Computed values

r2SCAN+rVV10 gives KCuHfTeSe2 (space group No. 63) a calculated band gap of 0.15 eV.